| formula | system | functional | remark | result |
|---|---|---|---|---|
| the reaction CuCl* → Cu* + Cl* on Al-terminated θ-CuAl2(001) precovered with 19.2 H per nm² | 1.46 nm² cell | r2SCAN+rVV10//rev-vdW-DF2 | the same calculation in rev-vdW-DF2 missed its lab check on clean surfaces' barriers; the surface itself rearranges; the barrier may be too high, as the path starts above the reactants' lowest state; the saddle has no imaginary mode on a rigid slab; the layer rearranges into a higher form than its reference, and a lower one may exist; the saddle is mainly another motion than the bond's breaking | reverse activation barrier from the separately adsorbed products 1.14 eV |
| SiH₂I₂* dissociation to SiH₂I* + I* on the Ru/Si termination of CsCl-type RuSi(110), Si-precovered at 14.4 nm⁻² | supercell area of 0.97 nm² | optB88-vdW//rev-vdW-DF2 | the same calculation in rev-vdW-DF2 missed its lab check on clean surfaces' barriers; the surface itself rearranges | reverse activation barrier from the separately adsorbed products 1.51 eV |
| reaction SiH₃CH₃* → SiH₂CH₃* + H* on Si-terminated PtSi(011) (axes b < a < c) precovered with 15.8 Si per nm² | supercell area of 1.58 nm² | RPBE//rev-vdW-DF2 | the surface itself rearranges; the layer rearranges into a lower form than its reference; an adsorbed state may be short-lived; the search may have missed a lower arrangement of the layer | reverse activation barrier from the separately adsorbed products 1.94 eV |
| N₂O* → N₂* + O* on Mo(110) precovered with 1.7 C₆H₆/nm² | supercell area of 1.75 nm² | optB88-vdW//rev-vdW-DF2 | the same calculation in rev-vdW-DF2 missed its lab check on clean surfaces' barriers | reverse activation barrier from the separately adsorbed products 3.20 eV; ETS − E(gas-phase reactant) -3.03 eV |
| SiH₃CH₃* → CH₃* + SiH₃* on the Co/Si-terminated CoSi(100) surface with 20.5 preadsorbed Co atoms/nm² | supercell area of 1.17 nm² | r2SCAN+rVV10//rev-vdW-DF2 | the same calculation in rev-vdW-DF2 missed its lab check on clean surfaces' barriers; the energy of spin polarization is rev-vdW-DF2's; an adsorbed state may be short-lived; the path may rise further; only an estimate, as no saddle converged; the slab's lower magnetic state isn't used; further bonds break past the saddle | reverse activation barrier from the separately adsorbed products 0.88 eV |
| surface reaction Si₂H₆* → SiH₃SiH₂* + H* over Ir(111) at a Me-amd coverage of 2.5 per nm² | 1.61 nm² cell, Me-amd: N,N'-dimethylacetamidinate | r2SCAN+rVV10//rev-vdW-DF2 | the same calculation in rev-vdW-DF2 missed its lab check on clean surfaces' barriers; a bond is so stretched that an adsorbate may be little more than its pieces; the saddle is mainly another motion than the bond's breaking; further bonds break past the saddle | reverse activation barrier from the separately adsorbed products 2.70 eV |
| the reaction H2O2* → 2 OH* on Rh(111) precovered with 1.3 hfac per nm² | 1.57 nm² cell, hfac: hexafluoroacetylacetonate | rev-vdW-DF2 | this method missed its lab check on clean surfaces' barriers; the saddle is mainly another motion than the bond's breaking | reverse activation barrier from the separately adsorbed products 2.80 eV |
| the reaction Si2H6* + Br* → SiH3SiH2* + HBr* on Si-terminated NbSi2(10-12) precovered with 6.5 Br per nm² | 1.53 nm² cell | optB88-vdW//rev-vdW-DF2 | the same calculation in rev-vdW-DF2 missed its lab check on clean surfaces' barriers; the surface itself rearranges; the layer rearranges into a higher form than its reference, and a lower one may exist; an adsorbed state may be short-lived; the barrier may be too high, as the path starts above the reactants' lowest state | reverse activation barrier from the separately adsorbed products 1.78 eV |
| CoCl₂* → CoCl* + Cl* on Si-terminated CoSi₂(111) with 16.1 Si/nm² preadsorbed | supercell area of 1.12 nm² | r2SCAN+rVV10//rev-vdW-DF2 | the same calculation in rev-vdW-DF2 missed its lab check on clean surfaces' barriers | reverse activation barrier from the separately adsorbed products 1.11 eV; ETS − E(gas-phase reactant) -1.93 eV; difference in gas-referenced transition-state energy between the covered and clean surfaces (covered − clean) 0.75 eV |
| the reaction Si3H8* → SiH3SiH2* + SiH3* on Si-terminated Mo3Si(110) precovered with 14.8 F per nm² | 1.35 nm² cell | optB88-vdW//rev-vdW-DF2 | the same calculation in rev-vdW-DF2 missed its lab check on clean surfaces' barriers; the surface itself rearranges; the layer rearranges into a higher form than its reference, and a lower one may exist; the layer rearranges into a lower form than its reference; the layer has a lower arrangement that the search missed; counts from the reactant's rearranged layer; the top may be too high, as its layer is in a higher form than the reactant's; may include a further rebuilding of the surface; the barrier may be too low, as DFT didn't follow the whole path; an earlier saddle may be higher | reverse activation barrier from the separately adsorbed products 3.10 eV |
| dissociation of adsorbed WOCl₄ into adsorbed WOCl₃ and Cl on O-covered, Si-terminated tetragonal WSi₂(112) (12.1 O nm⁻²) | supercell area of 1.24 nm² | rev-vdW-DF2 | this method missed its lab check on clean surfaces' barriers; the surface itself rearranges; the layer rearranges into a higher form than its reference, and a lower one may exist; an adsorbed state may be short-lived; the barrier may be far too high, as the path may not begin at the reactant's lowest pose; may include a further rebuilding of the surface; a lower path, on which other bonds change too, may exist | reverse activation barrier from the separately adsorbed products 0.91 eV |
| the reaction SiH3CH3* → CH3* + SiH3* on Si-terminated tetragonal MoSi2(112) precovered with 19.4 Mo per nm² | 1.24 nm² cell | r2SCAN+rVV10//rev-vdW-DF2 | the same calculation in rev-vdW-DF2 missed its lab check on clean surfaces' barriers; the surface itself rearranges; the layer rearranges into a lower form than its reference; an adsorbed state may be short-lived | reverse activation barrier from the separately adsorbed products 1.86 eV |
| reaction Si₃H₈* → SiH₃SiHSiH₃* + H* on Ni/Si-terminated NiSi(111) precovered with 1.9 (EtCp) per nm² | supercell area of 1.54 nm² | RPBE//rev-vdW-DF2 | - | reverse activation barrier from the separately adsorbed products 1.78 eV; ETS − E(gas-phase reactant) 0.88 eV |
| Si₂Cl₆* → SiCl₂SiCl₃* + Cl* elementary reaction on Si-terminated IrSi ((011) facet, axes b < a < c) with an P precoverage of 10.2 per nm² | supercell area of 1.57 nm² | RPBE//rev-vdW-DF2 | the surface itself rearranges; the layer rearranges into a higher form than its reference, and a lower one may exist; an adsorbed state may be short-lived; the saddle has no imaginary mode on a rigid slab; DFT didn't follow the whole path | reverse activation barrier from the separately adsorbed products 0.67 eV |
| the reaction H2* + Cl* → HCl* + H* on Al/Rh-terminated RhAl(110) precovered with 6.9 Cl per nm² | 1.01 nm² cell | RPBE//rev-vdW-DF2 | an adsorbed state may be short-lived | reverse activation barrier from the separately adsorbed products 0.53 eV |
| reaction Al(CH3)3* → Al(CH3)2* + CH3* on Al/Ni-terminated NiAl(110) precovered with 3.0 (EtCp) per nm² | supercell area of 1.64 nm² | r2SCAN+rVV10//rev-vdW-DF2 | the same calculation in rev-vdW-DF2 missed its lab check on clean surfaces' barriers; the saddle has no imaginary mode on a rigid slab; the layer rearranges into a higher form than its reference, and a lower one may exist | reverse activation barrier from the separately adsorbed products 0.53 eV |